DFT results

Calculations on Ti(OiPr)4 adsorbed on fluorinated α-Al2O3(0001), with 15.3 bridging F per nm² (coverage 0.73 per nm², intact) with r²SCAN+rVV10 yield a smallest interatomic distance between non-bonded adsorbate Ti and surface F atoms of 3.59 Å and a largest Δd(Ti-O) on adsorption of 0.012 Å.